Simulation summary

With HSE06 ΔSCF on r2SCAN+rVV10 geometries, we obtain for a surface Zn atom (bonded to 3 F and O, and to Cl of the adsorbate; 1.4 Å below the adsorbate-free surface's top heavy atom) beside reacted SiH2Cl2 (split into ClFH2Si (with F from the slab, with no bond to the surface) and Cl (on Zn)) on fluorinated w-ZnO(10-10), 11.9 F nm⁻² (adsorbed at a surface density of 0.75 × 10¹⁴ per cm²) (remark: its lab check passed, but had no case like this; the surface is metastable, as it has a lower form; its calibration, in a metal, may not carry over; other products may be lower) a BE(Zn 2p3/2) relative to E<sub>vac</sub> of the surface prior to adsorption (single-line experimental calibration) of 1028.98 eV.